Simulation summary

Compound & System & Functional & Remark & Minimum energy thermochemically required for the reaction at 0 K [eV] \\
\hline
gas-phase dissociative electron attachment e⁻ + Ti(GeH3)(NMe2)3 → Ti(NMe2)3⁻ + GeH3 & - & r2SCAN-D4//ωB97X-D3(BJ) & not checked against measurements; a ground state's spin is unsure & 2.54 \\
gas-phase ion-pair formation e⁻ + SiF3(hmds) → SiF3⁻ + hmds⁺ (rearranged) + e⁻ & hmds: bis(trimethylsilyl)amido & PBE0-D3(BJ)//ωB97X-D3(BJ) & not checked against measurements & 8.49 \\
electron-impact ion-pair formation from gas-phase Fe(CO)$_3$(PF$_3$) producing Fe(CO)$_2$(PF$_3$)⁻ and CO⁺ & - & r2SCAN-D4//ωB97X-D3(BJ) & not checked against measurements; the double hybrid and the other functionals disagree; a ground state's spin is unsure & 13.60 \\
gas-phase dissociative electron attachment e⁻ + Pd(OH)(dmap) → Pd(OH)⁻ + dmap & dmap: 1-dimethylamino-2-propoxo & PBE0-D3(BJ)//ωB97X-D3(BJ) & not checked against measurements & 1.70 \\
gas-phase ion-pair formation e⁻ + Ge(hmds)2 → Ge(hmds)⁺ + hmds⁻ + e⁻ & hmds: bis(trimethylsilyl)amido & PBE0-D3(BJ)//ωB97X-D3(BJ) & not checked against measurements & 6.70 \\
gas-phase dissociative ionization e⁻ + ScCp2H → ScCp2 + H⁺ + 2 e⁻ & - & r2SCAN-D4//ωB97X-D3(BJ) & not checked against measurements & 16.42 \\
gas-phase ion-pair formation e⁻ + MnCp(CO)(N2) → Mn(CO)(N2)⁺ + Cp⁻ + e⁻ & - & PBE0-D3(BJ)//ωB97X-D3(BJ) & not checked against measurements; a ground state's spin is unsure & 7.91 \\
gas-phase dissociative ionization e⁻ + BMe3(OMe2) → BMe3⁺ + Me2O + 2 e⁻ & - & B2GP-PLYP-D3(BJ)//ωB97X-D3(BJ) & not checked against measurements & 9.96 \\